HSE06 hybrid DFT gives the (001) surface of Pb2O3 (Pnma) (11.7 Å film) (remark: doubtful: the cells may differ in a second way, such as a distortion that only some of them made, so their differences needn't come from the stated change) a computed lowest direct band-gap energy E_dir of 2.172 eV. r²SCANh predicts that GeSiN2O (#25) has a computed widest band gap in the vicinity of the Fermi level of 5.239 eV and a computed energy gap between occupied and unoccupied states of 5.239 eV. GGA-PBEsol predicts that Cd replacing Ag (Cd_Ag) (site 3 of 3) in CoAg (#164) (4.17% Cd doping) has a lattice parameter along the a axis of 2.683 Å, a cell parameter along the c axis of 26.34 Å, an average of the 12 shortest interatomic distances from the doping site of 2.774 Å and a relative change in mean atomic volume of 0.339 %. r2SCAN meta-GGA predicts that a neutral Ru vacancy defect (Vac_Ru) (site 1 of 2) in Sr2Ru3O8 (#12) (relative to the pure elements, supercell of 26 atoms) has a formation energy E_f of 3.34 eV. r2SCAN meta-GGA predicts that Ti3Co4Al (#69) has a net magnetic moment μ of 0.37 Bohr magnetons per atom. GGA-PBEsol gives a neutral H vacancy defect (Vac_H) (site 1 of 3) in NpH3 (#164) (48-atom supercell, H-rich conditions) (remark: doubtful: the cells may differ in a second way, such as a distortion that only some of them made, so their differences needn't come from the stated change) a formation energy E_f of 0.36 eV. MS0 gives a 2D sheet of HfNbSnS6 (#149) (2L) a N(E) within ~0.2 eV of E_F of 0.225 states/eV per atom. GGA-PBEsol gives SrScIn (P4/nmm) an E_f of -0.34 eV atom⁻¹. Stillinger-Weber (force field) gives Zn3S2Te (#186) an elastic stiffness coefficient c44 of 27.23 GPa, a ν_VRH of 0.344, a longitudinal wave velocity of the polycrystalline aggregate of 5.748 km/s, a transverse wave speed c_T in a polycrystalline solid of 2.806 km/s and a θ_D^el of 330.6 K. r2SCAN meta-GGA gives Ni replacing Ir (Ni_Ir) in Ir2Rh7 (#162) (1 out of 6) a lattice parameter along the a axis of 4.652 Å, a cell parameter along the c axis of 6.583 Å, an average of the 12 shortest interatomic distances from the doping site of 2.679 Å and a relative change in mean atomic volume of -0.808 %. GGA-PBEsol gives the Sc6Zn5Si(0 1 0) surface (#65) (21.0-Å-thick slab) an E_surf of 1.49 J m-2. HSE06 hybrid DFT gives Cs2Tl3I5 (#12) a mean atomic volume of 51.5 Å³/atom. r2SCAN meta-GGA predicts that Ba3AlN3 (#176) has a mean atomic volume of 23.2 Å³/atom. HISS predicts that RuSn8 (P-62m) has a mean atomic volume of 25.0 Å³/atom. OFR2 gives Co replacing Ir (Co_Ir) in Ta4Ir (#87) (1 out of 5) (remark: doubtful: it includes the strain energy of another functional's geometry) a substitution energy of 1.54 eV. r2SCAN meta-GGA predicts that the Rh4CoNi5(1 0 0) surface (#12) (6.4-Å-thick slab) has a work function Φ of 4.57 eV. GGA-PBEsol gives HfTi3Cr2Si4 (#38) a density of 6.260 g/cc, an average nearest-neighbour interatomic distance of 2.437 Å, a lattice parameter along the a axis of 3.597 Å, a b lattice parameter of 8.834 Å, a cell parameter along the c axis of 8.990 Å and an average distance from Hf to its 15 nearest neighbors of 2.932 Å. r²SCAN+SOC predicts that vanadium replacing Ta in TaIrSi (#62) (1 out of 8) has a N(E) within ~0.4 eV of E_F of 0.333 states/eV per atom. DFT-LDA predicts that Ni2Se3 (#167) (remark: doubtful: it includes the strain energy of another functional's geometry) has an E_f of -0.31 eV atom⁻¹. r2SCAN meta-GGA predicts that a neutral Sn vacancy defect (Vac_Sn) (site 3 of 3) in Ba2RhIr3Sn4 (#115) (30 atoms/cell) has a N(E) within ~0.4 eV of E_F of 0.527 states/eV per atom. HSE06 hybrid DFT predicts that Pd replacing Au (Pd_Au) (site 3 of 3) in Sr2Au4Ga3Al (#21) (1 out of 12) has a substitution energy of -0.46 eV. r2SCAN meta-GGA predicts that YbCu2 (#194) has a cell parameter along the c axis of 8.415 Å. r2SCAN meta-GGA predicts that the Sr2Ag(1 0 1) surface (#140) (13.2-Å-thick slab) has an average nearest-neighbour interatomic distance of 3.226 Å, a film thickness t from the outermost nuclear positions of 11.54 Å and a shortest interatomic distance d_min of 3.010 Å. r²SCAN+rVV10 predicts that Au replacing Cu (Au_Cu) in Mg5CuO6 (#12) (1 out of 4) (remark: doubtful: a missing or small moment may come from starting with too little spin, or none) has a net spin magnetisation per cell of 2 μ_B.